Simulation summary

Compound; Space group; System; Functional; Lattice thermal conductivity along c at 150 K by the Boltzmann equation in r2SCAN [W/(m K)]
chalcopyrite ZnSiAs2; I-42d, #122; temperature: 150; DFT-r2SCAN; 49.67